Calculated properties

* Si: silicon with 1 B and 3 O added, and 1 Si removed, in charge state −1, structure afd9dc: PBEsol energy relative to the initial configuration -1.03 eV